Simulation summary

Crystal  Symmetry  Case  Method  Remark  Result
BiNbO4  P2/c  -  mBJ  -  harmonic average of the effective mass of holes over crystal directions 0.908 m₀
Hf4AgZn  P4/mmm, No. 123  -  rMS-RPBEl  doubtful: it includes the strain energy of another functional's geometry  ΔE_f -0.2 eV per atom
Ga2Se2Te  Immm, No. 71  -  WC  -  computed E_gap 0.0 eV
Pb2TeBr2  R-3m, No. 166  -  LDA  -  mean atomic volume 33 Å^3/atom
MnFePtGa  F-43m, No. 216  on the lattice of MnFeNiGa  HSE06  doubtful; without LO-TO splitting  highest-frequency Γ mode without LO–TO splitting 267 cm^-1
VPt  P4/mmm, No. 123  -1% biaxial strain in the (001) plane  HSE06  -  DOS near E_F (about ±0.2 eV) 0.408 states/eV per atom; mean Fermi velocity ⟨v_F⟩ 7.227 10⁵ m/s; total energy per atom referenced to zero strain 4.526 meV per atom; average in-plane stress (σ_xx + σ_yy)/2 (tensile > 0) -5.888 GPa
Ga4TeS3Se2  Cm, No. 8  -  WC  doubtful: the cell and its end members may not have kept one structure  mixing enthalpy with respect to I41md Ga2S2Se and I41md Ga2Te2Se 0.500 meV per atom
Hf3Se2  I4/mmm, No. 139  -  LDA  -  lowest zone-centre optic mode frequency (negative when imaginary) 73.13 cm^-1